In3Ir (Cmcm) by r2SCAN → atomic volume 21 A^3/atom
Ta8CuY4LiCs2O28 (P2) by HSE06 → ΔH_f -3.0 eV atom⁻¹